We ran r²SCAN on a substitutional tin impurity at the antimony site (Sn_Sb) (site 1 of 3) in Al2AsSb (space group Cm, no. 8) (sublattice concentration 1/8) and found that its a is 7.835 Å, its unit-cell parameter b is 25.32 Å, its unit cell dimension c is 3.838 Å, its avg. dopant–NN distance (6 neighbors) is 2.834 Å and its relative variation of the volume per atom is 0.195 %.
When a (110)-oriented intermetallic NiAu4Cu5 surface (space group P4/mmm, no. 123) (thickness t = 4.1 Å) is calculated with optPBE-vdW, the work function φ is 5.3 eV.
When a (100)-oriented BiSb3Te6 surface (space group Imm2, no. 44) (thickness t = 4.3 Å) is calculated with r²SCAN (remark: doubtful), the electronic density of states near the Fermi level (within about 0.2 eV) is 0.385 states/eV per atom.
When a neutral Al vacancy (site 5 of 5) in Al5BN3As3 (space group P3m1) (48-atom cell) is calculated with r²SCAN, the electronic density of states near the Fermi level (within about 0.4 eV) is 0.078 states/eV per atom.
We ran r²SCAN on a neutral copper vacancy (V_Cu) (14-fold site) in palladium copper boride Pd5Cu5B2 (space group F-43m, no. 216) (24 atoms per supercell, pure elements as reference) and found that its formation energy is 1.1 eV.
We ran r²SCAN on a (100)-oriented intermetallic Ir4Pt5 surface (space group I4/mmm, no. 139) (thickness t = 16.5 Å) and found that its electronic density of states near the Fermi level (within about 0.2 eV) is 1.480 states/eV per atom.
We ran r²SCAN on a neutral barium vacancy (V_Ba) (8-fold site) in barium nickel oxide Ba6Ni5O15 (space group R32, no. 155) (26 atoms per supercell, pure elements as reference) (remark: doubtful) and found that its formation energy is 7.8 eV.
We ran PBEsol on a substitutional nickel impurity at the iridium site (Ni_Ir) (site 2 of 3) in intermetallic CrIr5 (space group P4/mmm, no. 123) (sublattice concentration 1/45) and found that its substitution energy is 0.0 eV.
We ran PBEsol on a neutral Ni vacancy (next to 10 Ni and 2 Zn) in Ni7Zn (space group Fm-3m) (32-atom cell) and found that its mean outward NN displacement Δr around the defect is -0.023 Å and its maximum displacement of a host atom from its unrelaxed position is 0.080 Å.
We ran PBEsol on a substitutional chlorine impurity at the selenium site (Cl_Se) (next to 1 Hf and 2 Ti) in a sheet of hafnium titanium vanadium selenide HfTi2VSe8 (sublattice concentration 1/16) and found that its work function φ is 5.3 eV.
We ran PBEsol on RuBiSb (space group P21/c) (remark: without LO-TO splitting) and found that its highest optical phonon frequency at Γ is 234 cm^-1.
We ran r²SCAN on a (11-20) slab of hafnium carbide Hf3C2 (space group R-3m, no. 166) (thickness t = 4.9 Å) and found that its calculated E_gap is 0.0 eV.
We ran HSEsol on a (100) slab of tin platinum oxide SnPtO4 (space group Cmmm, no. 65) (thickness t = 13.1 Å) (remark: doubtful: it includes the strain energy of another functional's geometry) and found that its surface energy per unit area is 1.9 J m-2.
When a (10-10)-oriented intermetallic Sc3RuAl3Sn2 surface (space group P-62m, no. 189) (thickness t = 18.0 Å) is calculated with vdW-DF-cx, the work function φ is 3.3 eV.
We ran rev-vdW-DF2 on a substitutional indium impurity at the copper site (In_Cu) (site 2 of 2) in orthorhombic Cu3AsS4 (sublattice concentration 1/12) (remark: doubtful: it includes the strain energy of another functional's geometry) and found that its substitution energy is -0.1 eV.
When HgMnC4N4S4 (space group I-4, no. 82) is calculated with HSE06, the calculated largest spacing between adjacent energy levels near the Fermi level is 3.382 eV, the calculated energy separation between the highest filled and lowest empty states is 3.382 eV and the largest local spin magnetic moment μ_spin is 4.476 μ_B.
When Zr2WSi2 (space group P4/mbm) is calculated with PET-OMat-S (machine-learned potential), the formation energy per atom is -0.7 eV atom⁻¹.
We ran HSE06 on BaAu2SnSe2S2 (space group C2) and found that its hole effective mass m_h* harmonically averaged over directions is 0.627 m₀ and its excess enthalpy over a mechanical mixture of I222 BaAu2SnS4 and I222 BaAu2SnSe4 is 3.738 meV atom⁻¹.
We ran PBEsol on Al substituting for In in Zr2InN (space group P63/mmc) (1 in 8) and found that its electronic density of states near the Fermi level (within about 0.4 eV) is 0.391 states/eV per atom.
We ran PET-OMat-S (machine-learned potential) on a (100) slab of titanium nickel germanide Ti4NiGe3 (space group I4/mcm, no. 140) (thickness t = 9.7 Å) and found that its surface energy per unit area is 1.9 J m-2.
When a neutral Ta vacancy in Zr5TaC2N4 (space group P-6m2) (48-atom cell) is calculated with r²SCAN, the mean outward NN displacement Δr around the defect is 0.148 Å and the maximum displacement of a host atom from its unrelaxed position is 0.155 Å.
When a (001) slab of discandium trisulfide (Sc2S3) (space group Fddd, no. 70) (thickness t = 5.5 Å) is calculated with HSE06, the calculated lowest direct bandgap is 2.713 eV. Experimentally, bulk Sc2S3 (Fddd) has a band gap of 2.78 eV.
We ran MACE-MPA-0 (machine-learned potential) on Hg substituting for Zn (site 2 of 2) in BaPdZn2 (space group R3m) (1 in 16) and found that its substitution energy is 0.0 eV.
We ran r²SCAN on the (110) surface of Ba2Ta2O7 (space group C2/m) (6.2 Å film) and found that its surface energy per unit area is 0.5 J m-2.
When MgAuZn2 (space group I-4m2) is calculated with PET-MAD-S 1.6 (machine-learned potential) (remark: without LO-TO splitting), the highest optical phonon frequency at Γ is 264 cm^-1.
We ran MACE-MPA-0 (machine-learned potential) on Ta substituting for Hf in HfTe3 (space group P21/m) (1 in 8) (remark: doubtful: it includes the strain energy of another functional's geometry) and found that its substitution energy is 1.5 eV.
We ran HISS+SOC on a film, in (100) orientation, of indium bismuth sulfide InBiS2 (around 12 Å in thickness, indices relative to the ordered structure's axes) and found that its electronic density of states near the Fermi level (within about 0.2 eV) is 0.159 states/eV per atom.
When a substitutional silicon impurity at the germanium site (Si_Ge) in GaMo4GeC2 (space group P-6m2, no. 187) (sublattice concentration 1/4) is calculated with PBEsol, the substitution energy is -0.2 eV.
When 6H-BaRuO3 (space group P63/mmc) is calculated with MS0 (remark: doubtful: it includes the strain energy of another functional's geometry), the formation energy per atom is -2.0 eV atom⁻¹.
When a neutral oxygen vacancy (V_O) in strontium iron nickel oxide Sr2FeNiO6 (space group Fm-3m, no. 225) (40 atoms per supercell, pure elements as reference) is calculated with r2SCAN+rVV10 (remark: doubtful: it includes the strain energy of another functional's geometry), the formation energy is 0.5 eV.
We ran r²SCAN on a substitutional sodium impurity at the zinc site (Na_Zn) in wurtzite zinc monoxide (space group P63mc, no. 186) (sublattice concentration 1/18) and found that its calculated largest spacing between adjacent energy levels near the Fermi level is 1.418 eV and its calculated energy separation between the highest filled and lowest empty states is 0.000 eV. When undoped ZnO (adamantine, P63mc) is measured, the band gap is 3.3 eV (300 K).
We ran SevenNet-l3i5 (machine-learned potential) on Se substituting for As in AsP3 (space group R3m) (1 in 16) (remark: doubtful: it includes the strain energy of another functional's geometry) and found that its substitution energy is 0.2 eV.